Calculated properties

Task: estimate the r2SCAN ΔSCF on r2SCAN+rVV10 geometries result for a surface Si atom (bonded to 4 Ni and Si, and to O of the adsorbate; level with the adsorbate-free surface's top heavy atom) beside intact adsorbed EtCOOH on clean NiSi(010) slab (Miller indices referred to the Pnma cell with b shortest) (at a coverage of 0.89/nm²) (remark: its lab check passed, but had no case like this; the thin slab distorts; the surface is metastable, as it has a lower form; at best metastable, as a reacted form is lower; a bond of the surface opens).
Answer: binding energy Eb of the silicon 2p3/2 level with respect to the Fermi energy after calibration to one experimental line 99.71 eV, XPS chemical shift of Si 2p3/2 from the substrate component 0.15 eV, initial-state contribution to the Si 2p3/2 core-level shift relative to the substrate peak 0.01 eV and Si 2p3/2 final-state shift vs. the substrate line 0.14 eV

Q: What does transition-state theory on ωB97M-V//r2SCAN+rVV10 give for HfCl4 adsorbed on a full inhibitor layer of acetic acid (bound by AcOH + OH* → C2H3O2* + H2O; 4.1 per nm²), less one molecule per cell, on amorphous TiO2 with 4.1 OH per nm² (1.46 nm² cell, gas at 10 Pa) (remark: not checked against measurements; one patch of a glass that a learned potential made; with estimated vibrations)?
A: The log10 of the equilibrium site occupancy (fraction of sites) by the intact molecule at 250 °C, neglecting reactions is -1.2.

Task: estimate the r2SCAN+rVV10 result for GaCl3 adsorbed on hydroxylated monoclinic HfO2(-111), with 2.3 terminal OH and 2.3 bridging OH per nm² (coverage 0.76 per nm², intact) (remark: not checked against measurements; counts from the monomer, though the vapour can be largely dimers).
Answer: adsorption energy E_ads (negative = exothermic) -2.71 eV

Q: What does HSE06 on r2SCAN geometries give for an O atom (bonded to 2 In and 1 Ga; 2.71 Å from the defect) at interstitial H (charge -1; as H on metal; nearest metals In at 1.8 Å, In at 2.0 Å, Ga at 2.8 Å, In at 3.1 Å and Zn at 3.2 Å) in amorphous In-Ga-Zn oxide (In:Ga:Zn = 2:2:1) (remark: such values missed their lab check; a learned potential made the glass; usually not the lowest form at this charge; the sign means little, as η is near 1)?
A: The ¹⁷O C_Q is -3.76 MHz.

Q: What does DFT-r2SCAN give for an O atom (bonded to 1 In and 2 Ga at 1.86 to 2.19 Å) (the higher in coupling of 2 such) in amorphous In-Ga-Zn-O (In:Ga:Zn = 2:1:1) (pristine structure from quench run 6) (remark: such values missed their lab check; a learned potential made the glass)?
A: The ¹⁷O C_Q is 5.69 MHz and the asymmetry parameter η of the electric field gradient tensor is 0.74.

Q: What does r2SCAN+rVV10 give for a top Si atom (originally bonded to 3 O and 1 F) carrying 1 hfac (the surface has 1 F fewer) on α-cristobalite SiO2(101) with 4.9 F per nm² (1.63 nm² cell)?
A: The Bader net atomic charge (NAC) of Si is 3.37 e, the total Bader charge on the ligands is -0.85 e, the outward shift of the Si atom is 0.02 angstrom, the shortest Si–surface bond length is 1.60 angstrom and the CN of Si to the surface (remaining bonds, excluding ligands) is 3.

Q: What does BEEF-vdW on rescaled rev-vdW-DF2 geometries give for the Nb_Ti defect 1.0 Å beneath the Si-terminated (111) surface of C54-TiSi2 (unit cell with a < b < c) (remark: the same calculation in rev-vdW-DF2 missed its lab check on pure metals; the clean surface is partly reconstructed; reference state: run without spin, though it may be magnetic)?
A: The energy of segregation from the corresponding site 4.7 Å deep to this site (negative if favorable) is 0.17 eV.

Q: What does B3LYP-D4/C-PCM give for the first saddle point along the Si–Ge bond-breaking path for SiH(SiH3)2-GeH3 (SiGe cluster model) + H2O in the aqueous phase (3 further explicit waters, in pure water, direct path with no adduct; at this point: Si-O forms and Si-Ge breaks)?
A: The Si(central)–Ge(leaving) bond length is 3.015 angstrom, the abs(ν_imag) is 48 cm^-1, the bond-forming Si–O distance is 1.763 angstrom and the angle of the bond being formed to the leaving-group bond is 81 degrees.

Task: estimate the r2SCAN+rVV10 result for the reaction HF(g) → HF(surface, split or whole) on rearranged fluorinated wurtzite ZnO(10-10) with surface F, after HF adsorption to a coverage of 0.7 nm⁻² (1.34 nm² supercell) (remark: not checked against measurements; a rebuilt layer, which a real surface needn't reach).
Answer: mean differential reaction energy over the range from zero to this coverage -1.58 eV

Task: estimate the DFT-PBEsol result for the band of the wag of SiH2 bonded to Cl and Ge (one mode per cell) at the reacting site before the step SiH2Cl* → SiH* + HCl(g) (at two bonded surface atoms (Ge-SiH2Cl and Ge-H)) on otherwise H-covered Si(110) (1.3 nm² cell) (remark: not checked against measurements).
Answer: out-of-plane IR intensity per cell 95 km/mol

Q: What does DFT-r2SCAN give for interstitial Ni in 4H-SiC?
A: The QTAIM charge of the Ni atom with the defect in the +2 charge state is 0.52 e, the QTAIM charge of the Ni atom with the defect in the +1 charge state is 0.13 e and the QTAIM charge of the Ni atom with the defect in the 0 charge state is -0.08 e.

Q: What does r2SCAN with semicore states give for a Ga atom (bonded to 4 O at 1.80 to 1.89 Å) in amorphous In-Ga-Zn-O (In:Ga:Zn = 4:1:1) (pristine structure from quench run 1) (remark: such values missed their lab check; a learned potential made the glass)?
A: The ⁷¹Ga quadrupolar coupling constant C_Q is 21.8 MHz.

Task: estimate the rev-vdW-DF2 result for CH3CHCH2 on Ir(211).
Answer: minimum bond length from adsorbed-species carbon to surface iridium 2.12 angstrom, longest C–H bond in the adsorbed species 1.11 angstrom and longest C-C bond length in the adsorbate 1.52 angstrom

Q: What does PBE0-D3(BJ)//ωB97X-D3(BJ) give for gaseous Bi(NMe2)2 (name: bis(dimethylamido)bismuth) (remark: not checked against measurements)?
A: The VIE is 6.43 eV, the AIE is 6.10 eV, the vertical electron affinity EA_v is 0.83 eV, the EA_adiab is 1.24 eV and the anion VDE is 1.42 eV.

Task: estimate the DFT-r2SCAN result for an O atom (bonded to 1 In and 2 Ga; 2.70 Å from the defect) at an O vacancy holding one H (charge -1; as H on metal; the missing O was bonded to 3 Ga; nearest metals Ga at 1.9 Å, Ga at 2.0 Å, Ga at 2.6 Å, Ga at 3.2 Å and Ga at 3.4 Å) in indium gallium oxide (amorphous, 1 In per 5 Ga) (remark: not checked against measurements; a learned potential made the glass; metals trap two of the electrons, and in HSE06 such forms are almost never as stable as charge +1; without the cell's charged background, about 0.2 eV higher per unit of positive charge; with the core hole its sign may differ).
Answer: O 1s BE shift (initial state only) vs. mean O BE of the defect-free film -0.81 eV and initial-state ΔBE(O 1s) vs. the same atom without the defect 0.06 eV

Q: What does HSE06 on r2SCAN geometries give for an O atom (bonded to 1 In, 2 Ga and 1 Zn; to 1 In and 2 Ga without the defect; 2.71 Å from the defect) at an O vacancy holding one H (charge -1; as H on metal; the missing O was bonded to 2 In and 2 Zn; nearest metals Zn at 1.6 Å, Zn at 2.2 Å, In at 2.3 Å, In at 2.6 Å and Zn at 3.1 Å) in non-crystalline InGaZnO4 (remark: such values missed their lab check; a learned potential made the glass; it may ionize in a larger cell; metals trap two of the electrons, and in HSE06 such forms are almost never as stable as charge +1; includes a lasting rearrangement of the glass)?
A: The ¹⁷O C_Q is 3.74 MHz.